HSE06, on the structure from r2SCAN+rVV10, of the electrons alone, at long wavelengths predicts that ZnAlSbTe in R3m has a Δn (HSE06) of 0.017 and an index of refraction calculated with HSE06 of 2.940. r2SCAN, Reuss's bound at 300 K predicts that Gd2Co7-type Y₂Ni₇ has a r2SCAN Reuss-averaged bulk modulus at 300 K of 142.6 GPa. r2SCAN+rVV10 gives monoclinic Be₂GeSiN₄ in No. 7 a G of 172 GPa and a Young's modulus of elasticity of 410 GPa. r2SCAN meta-GGA gives cubic Mg₃MnNi₂ in No. 227 (remark: the magnetic order is undecided) a site magnetic moment (max.) of 3.39 Bohr magnetons, a magnetic polarization J of 0.48 T, an abs((N_↑ − N_↓)/(N_↑ + N_↓)) at EF of 15 % and a magnetic energy difference ΔE = E_other − EFM (lowest-energy other order) of 2 meV per magnetic atom. r2SCAN meta-GGA predicts that Ti4CO in I-4m2 has an ω_log (r2SCAN) of 21.9 meV, a defect-free London length λL with the r2SCAN functional of 88 nm, a ξ_clean (r²SCAN) of 153 nm, a relative spread of the superconducting gap Δk across the Fermi surface in r2SCAN of 48 % and a r2SCAN-calculated λ × mean-squared phonon energy of 597 meV². DD-RSH-CAM with spin-orbit coupling gives orthorhombic Li₂Tl₂GeTe₄ in No. 21 a calculated DD-RSH-CAM Eg(min. direct) − Eg(fundamental) of 0.10 eV. DD-r2SCANH with spin-orbit coupling gives trigonal SrMg₂As₂ in No. 164 a calculated E_gap of 2.2 eV. r2SCAN meta-GGA predicts that ilmenite-type zinc metagermanate (remark: without LO-TO splitting) has a highest phonon wavenumber at q = 0 (without LO–TO splitting) of 702 cm^-1. r2SCAN meta-GGA predicts that monoclinic Cs₃Nd(PO₄)₂(100) in No. 11 (remark: 4f levels left out) has an E_vac − E_VBM of 3.8 eV. r2SCAN meta-GGA gives cubic La₁₂Ni₆Pb(211) in No. 204 (spin polarization neglected) a vacuum work function of 2.7 eV. Experimentally, Ta2Si (I4/mcm) has a formation enthalpy of -127 kJ/mol, or -0.438 eV/atom (298 K). r2SCAN+rVV10 gives Ta2Si in Pnma a ΔHf of -0.6 eV atom⁻¹. r2SCAN meta-GGA predicts that hexagonal MgZr₆Sn in No. 187 has a bulk modulus of 95 GPa. r2SCAN meta-GGA gives Ta4Co2C in Fd-3m a volume of 14 Å^3/atom. r2SCAN meta-GGA gives monoclinic La₂Bi₄O₉ in No. 5 a ΔHf of -2.1 eV atom⁻¹. r2SCAN meta-GGA gives tetragonal ZrRhCu in No. 129 a ΔHf of -0.5 eV atom⁻¹. r2SCAN+rVV10 gives tetragonal Ag₃SbSe₄ in No. 121 a hyperbolic bandwidth of 0.00 eV, a C* of 7, a L* colour parameter of 57, a color coordinate a* of 0.00, a b* of -7 and a solar absorptance αs (flat surface) of 71 %.